DFT results

Within r2SCAN meta-GGA, Ga impurity in ScAl (#221) (chemical-potential range limited by precipitation of the pure elements or by vacancies forming spontaneously, without other compounds as competing phases) (remark: this method missed its lab check; this route is in doubt) is found to have an equilibrium activation energy of diffusion by Sc vacancies, from its most stable site (Sc-rich) of 4.61 eV, an equilibrium activation energy of diffusion by Al vacancies, from its most stable site (Sc-rich) of 3.11 eV, an equilibrium activation energy of diffusion by Sc vacancies, from its most stable site (Al-rich) of 1.65 eV and an equilibrium activation energy of diffusion by Al vacancies, from its most stable site (Al-rich) of 4.10 eV.